DFT results

Compound	Symmetry	System	Functional	Result
Pd<sub>5</sub>V	Cmmm	-	r2SCAN	volume 14.7 Å³/atom
La2Ga6Al	C2/m	no spin	r2SCAN	ρ 6.47 g/cm^3; cohesive energy 3.70 eV/atom; density of states at the Fermi level 0.263 per eV per atom